Simulation summary

Q: What does r²SCAN+rVV10 give for orthorhombic thallium indium gallium telluride TlIn<sub>2</sub>GaTe<sub>4</sub> [I222]?
A: The ρ<sub>calc</sub> is 6.70 g/cm^3, the signed distance to the hull of all other phases (positive above) is 45 meV atom⁻¹ and the cohesive energy is 2.99 eV per atom.

Q: What does r2SCAN give for orthorhombic hafnium gallium antimonide Hf<sub>3</sub>Ga<sub>2</sub>Sb [Pbcm]?
A: The ρ<sub>calc</sub> is 11.54 g/cm^3, the signed distance to the hull of all other phases (positive above) is -7 meV atom⁻¹, the cohesive energy is 5.17 eV per atom and the total density of states (TDOS) at E<sub>F</sub> is 0.46 per eV per atom.

Q: What does r²SCAN+rVV10 give for gamma-lithium beryllium silicate?
A: The ρ<sub>calc</sub> is 2.67 g/cm^3, the signed distance to the hull of all other phases (positive above) is 10 meV atom⁻¹ and the cohesive energy is 5.76 eV per atom.
In experiments on Li2BeSiO4 (liberite, Pc), the density is 2.688 g/cm³.

Task: estimate the r2SCAN result for SmTiPt6 [P4/mmm].
Answer: ρ<sub>calc</sub> 17.33 g/cm^3, signed distance to the hull of all other phases (positive above) 4 meV atom⁻¹ and total density of states (TDOS) at E<sub>F</sub> 0.42 per eV per atom

Task: estimate the r2SCAN result for trigonal Sc<sub>35</sub>FeSb<sub>18</sub>P<sub>18</sub> [P3m1].
Answer: ρ<sub>calc</sub> 4.62 g/cm^3, signed distance to the hull of all other phases (positive above) 44 meV atom⁻¹, cohesive energy 4.84 eV per atom and total density of states (TDOS) at E<sub>F</sub> 0.29 per eV per atom

Q: What does r2SCAN give for monoclinic Ag<sub>2</sub>CdSiSe<sub>2</sub>S<sub>2</sub> [C2]?
A: The ρ<sub>calc</sub> is 5.03 g/cm^3, the signed distance to the hull of all other phases (positive above) is 33 meV atom⁻¹ and the cohesive energy is 3.30 eV per atom.

Q: What does r2SCAN give for tetragonal Fe<sub>5</sub>Pt<sub>4</sub> intermetallic [I4/mmm]?
A: The ρ<sub>calc</sub> is 14.23 g/cm^3, the signed distance to the hull of all other phases (positive above) is 17 meV atom⁻¹, the cohesive energy is 5.41 eV per atom and the total density of states (TDOS) at E<sub>F</sub> is 0.57 per eV per atom.

Q: What does r2SCAN give for Pd2Te [Pnma]?
A: The ρ<sub>calc</sub> is 10.19 g/cm^3, the signed distance to the hull of all other phases (positive above) is 102 meV atom⁻¹, the cohesive energy is 3.73 eV per atom and the total density of states (TDOS) at E<sub>F</sub> is 0.54 per eV per atom.

Task: estimate the r²SCAN+rVV10 result for rhombohedral aluminum selenide Al<sub>3</sub>Se<sub>4</sub> [R-3m].
Answer: ρ<sub>calc</sub> 4.46 g/cm^3, signed distance to the hull of all other phases (positive above) 122 meV atom⁻¹, cohesive energy 3.98 eV per atom and total density of states (TDOS) at E<sub>F</sub> 0.16 per eV per atom

Q: What does r²SCAN+rVV10 give for InZr2S4 [P2/m]?
A: The ρ<sub>calc</sub> is 4.01 g/cm^3, the signed distance to the hull of all other phases (positive above) is 43 meV atom⁻¹, the cohesive energy is 5.35 eV per atom and the total density of states (TDOS) at E<sub>F</sub> is 0.35 per eV per atom.

Q: What does r2SCAN give for triclinic Ag<sub>2</sub>CdSnSe<sub>3</sub>S [P1]?
A: The ρ<sub>calc</sub> is 5.48 g/cm^3, the signed distance to the hull of all other phases (positive above) is -4 meV atom⁻¹ and the cohesive energy is 3.00 eV per atom.

Q: What does r²SCAN+rVV10 give for Ru2Ge3 [P-4c2]?
A: The ρ<sub>calc</sub> is 9.22 g/cm^3, the signed distance to the hull of all other phases (positive above) is 7 meV atom⁻¹ and the cohesive energy is 5.45 eV per atom.
Experiment gives Ru2Ge3 (orthorhombic Ru2Ge3 type, Pbcn) a density of 9.23 g/cm³ (X-ray density).